Simulation summary

[HSE06] an O vacancy near the interface of amorphous Al2O3 on ZnO(11-20), 0.8 Å into the amorphous Al2O3 from interface 2, at a site bonded to 2 Al + 1 Zn (remark: one site in one model; one charge is only metastable; includes a wider rearrangement of the stack; not converged with the cell's size; a lower structure may be missing; this method missed its lab check): defect level (+2/0) above EV of a-Al2O3 = 3.55 eV, (+2/0) charge transition level below the CBM of amorphous Al2O3 = 1.89 eV
[r2SCAN on HSE06 geometries] wurtzite AlN [P63mc], Sc on Al's site next to a vacancy of Al, charge -2, spin 1/2, about C1 symmetry, nucleus: N with 4 Al at 1.88 to 1.90 Å, 2.89 Å from the atom with the most spin (remark: in a test radical the isotropic part was over 25% off the all-electron value): ¹⁴N isotropic hyperfine coupling constant = 4.58 MHz, dipolar hyperfine coupling T of ¹⁴N (A∥ = A_iso + 2T) = 2.04 MHz
[transition-state theory with Eckart tunneling on CCSD(T)//ωB97X-D3(BJ)] gas-phase addition WO2Cl2 + SiH3N(CH3)2 → WO(N(CH3)2)(SiH3O)Cl2 (remark: not checked against measurements; overstated, as the saddle lies below the reactants; may be far slower at low pressure; its basis overbinds saddles with such heavy atoms, so the barrier is probably too low): log₁₀[k∞(100 °C)/(cm³ molec⁻¹ s⁻¹)] = -14.9, log₁₀[k∞(200 °C)/(cm³ molec⁻¹ s⁻¹)] = -15.2, log₁₀[k∞(300 °C)/(cm³ molec⁻¹ s⁻¹)] = -15.4, log₁₀[k∞(400 °C)/(cm³ molec⁻¹ s⁻¹)] = -15.5
[DD-r2SCAN] α-Al2O3 [R-3c], Te on O's site, net spin 1 μB at charge +3 and 0 μB at charge +2, in a metastable form at charge +2 (remark: one charge is never the lowest (negative U)): trap level Et − Ev (3+/2+) = 4.67 eV, trap depth Ec − Et (3+/2+) = 5.48 eV
[r2SCAN on r2SCAN+rVV10 geometries] HfO2(-111) (monoclinic, hydroxylated, 2.3 terminal OH + 2.3 bridging OH + 2.3 H2O per nm²), reacted XeF2 (split into Xe (with no bond to the surface) and 2 × F (on Hf)), coverage 0.76 per nm² (remark: other products may be lower): adsorbate-induced VL shift vs. the surface before adsorption = 0.07 eV
[binary-encounter-Bethe (BEB) theory on G0W0 levels//ωB97X-D3(BJ)] gaseous Bi(NMe2)3, name: tris(dimethylamido)bismuth (remark: this method missed its lab check): maximum total EI cross section = 31.9 Å²
[PBE0-D3(BJ) on r2SCAN+rVV10 geometries] non-crystalline ZrSiO4, one Ar atom, at one cell's lowest site, centred 1.95 Å from the nearest atom of the undisturbed glass, closest contact Ar to O 2.77 Å (remark: not checked against measurements; a learned potential made the glass; bonds of the glass change): solution energy (relative to the free gas, negative if bound) = 0.39 eV
[r2SCAN-D4/SMD//B3LYP-D4] the aqueous cleavage of the Y-O bond of YF2(H2O)-OY(OH)2(H2O) (a cluster model of Y2O3) by H2O2 (keeping its O-O bond), 3 further explicit waters, etchant at 1 mol/L, an alternative to the lowest path found, a path on which the metal first binds the new group (remark: this method missed its lab check; the metal has fewer neighbors than in many solids, so may react far more easily than its film; the metal may hold too few waters; ωB97M-V's barriers on metals are below measured ones; forms with a further bridge, which can be much lower, were left out): free energy of activation ΔG_act (25 °C, max. rise from reactants or any prior minimum) = 39.8 kJ mol⁻¹
[ωB97M-V//r2SCAN+rVV10] HfF4(-111) slab, reaction Hf* + 4 F* + 2 HCl(g) → Hf vacancy + HfF2Cl2(g) + 2 HF(g) at a top Hf atom (originally bonded to 6 F), 1.78 nm² cell (remark: r2SCAN+rVV10 missed its lab check on which materials etch): overall energy of reaction per atom etched = 3.31 eV
[ωB97M-V/SMD//B3LYP-D4] Si-H bond cleavage in Si(GeH3)3-H (SiGe cluster model) by aqueous NH2O⁻, 3 further explicit waters, etchant at 1 mol/L, associative path (remark: this method missed its lab check): ΔEel(separated reactants → reactant complex) = -30.4 kJ mol⁻¹, ΔE_elec of the intermediate (adduct) vs. separated reactants = -53.4 kJ mol⁻¹, relative electronic energy of TS2 (Si–H scission with H transfer, separated reactants = 0) = 31.6 kJ mol⁻¹, electronic energy of the post-reaction complex with respect to the separated reactants = -85.3 kJ mol⁻¹
[HSE06 on r2SCAN geometries] amorphous In-Zn-O with In:Zn = 2:1, Zn atom (bonded to 3 O; to 4 O without the defect; 1.82 Å from the defect) at an O vacancy (charge 0; the missing O was bonded to 3 In and 1 Zn; nearest metals In at 1.6 Å, Zn at 1.8 Å, In at 2.0 Å, In at 2.9 Å and In at 3.7 Å) (remark: such values missed their lab check; a learned potential made the glass; includes a lasting rearrangement of the glass): nuclear quadrupole coupling constant C_Q of ⁶⁷Zn = 30.3 MHz
[r²SCAN] amorphous mixed oxide of indium, gallium and zinc in the atomic proportions 5:1:3, O atom (bonded to 2 In, 1 Ga and 1 Zn; 3.53 Å from the defect) at interstitial H (charge +1; as a hydroxyl; nearest metals In at 2.5 Å, Ga at 2.5 Å, Zn at 2.9 Å, In at 2.9 Å and In at 3.1 Å) (remark: such values missed their lab check; a learned potential made the glass; includes a lasting rearrangement of the glass): ¹⁷O quadrupole coupling constant (C_Q) = -3.02 MHz, quadrupolar asymmetry = 0.74
[HSE06 on r2SCAN geometries] amorphous mixed oxide of indium, gallium and zinc in the atomic proportions 4:1:1, In atom (with a share of the trapped electrons; neighbours O at 2.13, 2.21, 2.28 and 2.31 Å; nearest metal Ga at 2.60 Å; 1.92 Å from the defect) at an O vacancy with one H 3.2 Å away (charge -1; as H on metal; the missing O was bonded to 2 In, 1 Ga and 1 Zn; the metals nearest to the vacant site are Ga at 1.5 Å, In at 1.9 Å, In at 2.1 Å, Ga at 3.7 Å and In at 3.8 Å) (remark: such values missed their lab check, which had only other elements; a learned potential made the glass; it may ionize in a larger cell; metals trap two of the electrons, and in HSE06 such forms are almost never as stable as charge +1; includes a lasting rearrangement of the glass; the sign means little, as η is near 1): ¹¹⁵In quadrupolar coupling constant C_Q = -276 MHz, quadrupolar asymmetry = 0.99
[LAK with a full core hole on r2SCAN geometries] amorphous mixed oxide of indium, gallium and zinc in the atomic proportions 2:1:3, O atom (of those within 4 Å) whose 1s level changes most at an O vacancy (charge +2) (remark: such values missed their lab check; a learned potential made the glass; some sites include a lasting rearrangement of the glass): 1σ width of the distribution of O K-edge absorption centroid shifts over 30 sites = 0.28 eV, mean O K-edge XAS centroid shift for the 3 sites bonded to 3 In and 1 Zn, relative to the same atom in the defect-free structure = -0.27 eV, O K-edge XAS centroid shift versus the same atom in the defect-free cell, averaged over 5 sites with 1 In, 1 Ga and 2 Zn neighbours = -0.08 eV, mean O K-edge XAS centroid shift for the 7 sites bonded to 1 In and 3 Zn, relative to the same atom in the defect-free structure = 0.05 eV
[r2SCAN ΔSCF on r2SCAN+rVV10 geometries] bare α-quartz SiO2(0001), closed by siloxane bridges, Al atom (bonded to O and 2 C, and to O of the surface) of intact adsorbed AlMe2(OiPr), coverage 0.70 per nm² (remark: its lab check passed, but had no case like this; its calibration, in a metal, may not carry over): EB(Al 2p3/2) (adsorbate-free surface E_vac = 0, calibrated to one experimental line) = 79.37 eV
[rev-vdW-DF2] rutile-phase TiO2(110), clean, band of the symmetric Mo-O stretch of O bonded to Mo and two Ti (mixed with the Mo-O stretch of O bonded to Mo and Ti; one mode per cell) at the reacting site after the step MoO2Cl2 → MoO2Cl* + Cl*, 1.1 nm² cell (remark: not checked against measurements; the product may have lower forms; less sure, as it couples to atoms that were held): IR intensity per cell from the dynamic dipole normal to the surface = 31 km/mol